Calculated properties

Ti(CH3CH(CH2)CH3)Cl3* → TiCl3* + CH3CH(CH2)CH3* on the Al-terminated γ-TiAl(110) surface was studied in optB88-vdW//rev-vdW-DF2 (remark: the same calculation in rev-vdW-DF2 missed its lab check), where its activation barrier from the adsorbed reactant equals 0.63 eV.
the reaction CH3CH2CH2CH3* → CH3CH2CH2CH2* + H* on Mo(110) was studied in rev-vdW-DF2 (remark: this method missed its lab check), where its activation barrier from the adsorbed reactant equals 0.71 eV and its energy of the transition state relative to the gas-phase reactant equals 0.23 eV.
the bond-breaking step that turns adsorbed CHNH2 into adsorbed CHNH plus hydrogen adatom on Co/Si-terminated CoSi2(110) was studied in optB88-vdW//rev-vdW-DF2 (remark: the same calculation in rev-vdW-DF2 missed its lab check), where its activation barrier from the adsorbed reactant equals 0.98 eV.
the reaction CH3OH* → CH3* + OH* on Si-terminated C49-TiSi2(021) (axes a < c < b) was studied in optB88-vdW//rev-vdW-DF2 (remark: the same calculation in rev-vdW-DF2 missed its lab check; a structure isn't fully relaxed; a lower path, on which other bonds change too, may exist), where its activation barrier from the adsorbed reactant equals 0.63 eV and its energy of the transition state relative to the gas-phase reactant equals 0.11 eV.